First-principles data

crystal, system, functional, result
intermediate of water-mediated Ge-O bond cleavage in Ge(OH)3-OGe(OH)3 (GeO2 cluster model) in aqueous solution, "1 further explicit water, in pure water, associative path; at this point: adduct", B3LYP-D4/C-PCM, germanium–oxygen separation along the bond to the leaving group 1.799 angstrom
intermediate in the aqueous cleavage of the Ge-O bond of Ge(OH)3-OSiH3 (a cluster model of SiGe's oxide) by HF2⁻, "2 further explicit waters, etchant at 1 mol/L, associative path; at this point: adduct", B3LYP-D4/C-PCM, germanium–oxygen separation along the bond to the leaving group 1.801 angstrom; d(Ge–F) of the new bond 1.895 angstrom; angle between the newly bound group and the leaving group at the reaction center 89 °
the second transition state in the aqueous cleavage of the Ge-O bond of GeF3-OSi(OH)3 (a cluster model of a silicate of Ge) by HCl, "3 further explicit waters, etchant at 1 mol/L, its parts already together, associative path; at this point: Ge-O forms", B3LYP-D4/C-PCM, germanium–oxygen separation along the bond to the leaving group 1.802 angstrom; magnitude of the imaginary frequency ν‡ 69 1/cm; germanium–oxygen separation along the forming bond 2.730 angstrom; angle between the incoming and leaving groups at the reaction center 75 °
first transition state in the aqueous cleavage of the Ge-O bond of GeH3-OH by water, "3 further explicit waters, in pure water, associative path; at this point: Ge-O forms and 2 H transfers", B3LYP-D4/C-PCM, germanium–oxygen separation along the bond to the leaving group 1.942 angstrom; magnitude of the imaginary frequency ν‡ 290 1/cm; germanium–oxygen separation along the forming bond 2.501 angstrom; angle between the incoming and leaving groups at the reaction center 178 °
"first TS of the aqueous Ge(SiH3)3-OH + HCl reaction (Ge-O bond breaking, cluster model of SiGe)", "3 further explicit waters, etchant at 1 mol/L, its parts already together, associative path; at this point: Ge-Cl forms", B3LYP-D4/C-PCM, germanium–oxygen separation along the bond to the leaving group 2.006 angstrom; magnitude of the imaginary frequency ν‡ 34 1/cm; germanium–chlorine separation along the forming bond 3.145 angstrom; angle between the incoming and leaving groups at the reaction center 147 °
first transition state for cleavage of the Ge–O bond in the GeO2 cluster model Ge(OGeH3)2(OH)-OGeH3 by OH⁻ in aqueous solution, "3 further explicit waters, etchant at 1 mol/L, associative path; at this point: Ge-O forms and 2 H transfers", B3LYP-D4/C-PCM, germanium–oxygen separation along the bond to the leaving group 1.781 angstrom; magnitude of the imaginary frequency ν‡ 61 1/cm; germanium–oxygen separation along the forming bond 2.308 angstrom; angle between the incoming and leaving groups at the reaction center 83 °
"first TS of the aqueous Ge(OH)3-OGe(OH)3 + H3PO4 reaction (Ge-O bond breaking, cluster model of GeO2)", "no further explicit waters, etchant at 1 mol/L, associative path; at this point: Ge-O forms and H transfer", B3LYP-D4/C-PCM, germanium–oxygen separation along the bond to the leaving group 1.870 angstrom; magnitude of the imaginary frequency ν‡ 456 1/cm; germanium–oxygen separation along the forming bond 2.027 angstrom; angle between the incoming and leaving groups at the reaction center 86 °
the third intermediate in the aqueous cleavage of the Ge-O bond of GeF3-OSi(OH)3 (a cluster model of a silicate of Ge) by H3PO4, "3 further explicit waters, etchant at 1 mol/L, associative path; at this point: adduct", B3LYP-D4/C-PCM, germanium–oxygen separation along the bond to the leaving group 1.821 angstrom